Computed values

CH₃CH₂CH₃* dissociation to CH₃CHCH₃* + H* on the (110) face of the γ phase of TiAl, Al-terminated by harmonic transition-state theory on RPBE//rev-vdW-DF2 (remark: the reactant is unbound in this method, so this means little) → decadic logarithm of the forward rate coefficient in s⁻¹ at 200 °C -6.0, decadic logarithm of the forward rate coefficient in s⁻¹ at 300 °C -2.9, decadic logarithm of the forward rate coefficient in s⁻¹ at 400 °C -0.7
*CCHCH₂CCCH₂CH₂CHO + *O → *CCHCH₂CCCH₂CH₂CO + *OH on Ir(211) by harmonic transition-state theory on optB88-vdW//rev-vdW-DF2 (remark: the same calculation in rev-vdW-DF2 missed its lab check on barriers) → log₁₀(k_1/s⁻¹), forward step, per site with θ = 1 for each adsorbed reactant, T = 200 °C -4.3, log₁₀(k_1/s⁻¹), forward step, per site with θ = 1 for each adsorbed reactant, T = 300 °C -1.2, log₁₀(k_1/s⁻¹), forward step, per site with θ = 1 for each adsorbed reactant, T = 400 °C 1.0, log10 of the reverse rate constant in s⁻¹ at 300 °C, per site at unit coverages -3.9